Crystal & Case & Theory & Remark & Result \\
\hline
α-cristobalite SiO2(101) with 4.9 single silanols per nm² & O atom (in C2H7O2Si; bonded to O and Si) of the adsorbed product of the step O-SiMe2(NMe2)* + H2O2 → O-SiMe2(OOH)* + HNMe2 (earlier: SiMe2(NMe2)2 binds at O-H and loses NMe2 as HNMe2), coverage 0.61 per nm² & r2SCAN ΔSCF on r2SCAN+rVV10 geometries & its lab check passed, but had no case like this; the product may have lower forms & initial-state contribution to the O 1s core-level shift relative to the substrate peak 0.85 eV \\
nitrided SiO$_{2}$ layer on (110)-oriented Si & O atom (bonded to 2 Si at 1.62 to 1.66 Å with an angle of 145°; 3.4 Å from the defect's centre; 0.5 Å into the amorphous SiO2 from the interface) at a Si dangling bond (backed by three Si, a centre of the Pb family) (charge 0; spin moment 1 μB; 1.0 Å into the Si from the interface) in a stack & PBEsol ΔSCF on HSE06 geometries & atoms' shifts narrowly missed their lab check; one small model of the interface & initial-state part of the defect-induced O 1s BE shift (same atom, with vs. without the defect) 0.01 eV; final-state contribution to the O 1s core-level shift relative to the same atom without the defect -0.02 eV \\
monoclinic HfO$_{2}$($\bar{1}$11) hydroxylated to 2.3 bridged and 2.3 terminal OH groups/nm² & surface O atom (bonded to Hf, and to Mo of the adsorbate; 0.7 Å above the adsorbate-free surface's top heavy atom) beside the adsorbed product of the step O-MoF5* + H2O → O-MoF4(OH)* + HF (earlier: MoF6 binds at O-H and loses F as HF), at a coverage of 0.76/nm² & r2SCAN ΔSCF on r2SCAN+rVV10 geometries & its lab check passed, but had no case like this; the product may have lower forms & initial-state contribution to the O 1s core-level shift relative to the substrate peak 2.05 eV \\
bare (0001) surface of α-Al$_{2}$O$_{3}$ & O atom (bonded to H and C) of intact adsorbed EtCOOH, at a coverage of 0.73/nm² & r2SCAN ΔSCF on r2SCAN+rVV10 geometries & at best metastable, as a reacted form is lower & initial-state contribution to the O 1s core-level shift relative to the substrate peak 4.40 eV \\
adsorbate-free Si(100) with buckled Si-Si dimers in a p(2×2) arrangement & O atom (bonded to H and O, and to Si of the surface) of intact adsorbed H2O2, at a coverage of 0.85/nm² & r2SCAN ΔSCF on r2SCAN+rVV10 geometries & not checked against measurements; at best metastable, as a reacted form is lower & initial-state part of the O 1s shift (relative to O bonded to H and O in gaseous H2O2) 3.00 eV \\